First-principles data

* InTi5Sb2 [I4/mcm]: r2SCAN volume 18.6 Å³ per atom
* Cu5PdNi6 [Immm]: r2SCAN volume 11.2 Å³ per atom
* SnIn2Zn [P4/mmm]: r2SCAN volume 23.6 Å³ per atom
* GaPt6La2Si [Pmmn]: r2SCAN volume 19.9 Å³ per atom
* Al2Ni9V [P4/mmm]: r2SCAN volume 10.9 Å³ per atom
* Al2Zr3N [P4_132]: r2SCAN volume 16.8 Å³ per atom
* Al3W2Ti4C3 [C2/c]: r2SCAN volume 13.4 Å³ per atom
* Ca5P8 [C2/m]: r2SCAN volume 22.5 Å³ per atom